{"compound": "rhombohedral CuCrSe2 (copper chromium diselenide)", "space_group": "R3m", "system": "(11-20) surface, 5.5 Å thin film", "method": "r²SCAN", "mean density of states in a window of roughly ±0.2 eV centred on EF [states/eV per atom]": 0.362, "spin polarisation of the electronic states near the Fermi level [%]": 99.99, "highest spin magnetic moment among all atomic sites [μB]": 3.415}
{"compound": "hexagonal NaPt2Se3", "space_group": "P6_3mc", "system": "bromine substitutional on selenium (site 2 of 2), site fraction 1/12", "method": "PBEsol", "ΔE_sub [eV]": 0.70}
{"compound": "tetragonal GeSiW", "space_group": "I4mm", "system": "molybdenum substitutional on tungsten, site fraction 1/9", "method": "PBE", "ΔE_sub [eV]": -0.58}
{"compound": "(110) Heusler Cu2InLu surface", "space_group": "Fm-3m", "system": "4.6 Å thin film", "method": "PBE+D3(BJ)", "WF [eV]": 3.55}
{"compound": "trigonal CdMgO4Zn2", "space_group": "P3m1", "system": "neutral magnesium vacancy, 32 atoms per supercell, pure elements as reference", "method": "revPBE", "remark": "doubtful: it includes the strain energy of another functional's geometry", "ΔEf [eV]": 8.09}
{"compound": "Na2CuTiS4", "space_group": "P-6m2", "system": "neutral Cu-on-S antisite (next to 3 Cu), 32-atom cell", "method": "PBEsol", "average nearest-neighbor outward relaxation at the defect site [angstrom]": 0.434, "max. displacement of host atoms [angstrom]": 0.624}
{"compound": "rhombohedral LiNaO6Ta2", "space_group": "R3", "method": "PW91", "hole eff. mass (directional harmonic avg.) [mₑ]": 2.380}
{"compound": "(110) cubic LiMnPd2 surface", "space_group": "Fm-3m", "system": "8.5 Å thin film", "method": "PW91", "calculated Eg [eV]": 0.00}
{"compound": "Mo3ReS5Te3", "space_group": "Cm", "method": "PBE+D3(BJ)", "average spacing between adjacent layers [angstrom]": 6.416}
{"compound": "(100) orthorhombic CGe3Si2 surface", "space_group": "Imm2", "system": "3.6 Å thin film", "method": "LDA", "CBM depth below vacuum [eV]": 4.39}
{"compound": "anti-CdI2-type dititanium oxide", "system": "tungsten substitutional on titanium, 5.56% W doping", "method": "PBE", "mean density of states in a window of roughly ±0.4 eV centred on EF [states/eV per atom]": 0.457}
{"compound": "(010) orthorhombic NbW3 surface", "space_group": "Cmmm", "system": "6.7 Å thin film", "method": "PBE", "WF [eV]": 4.77}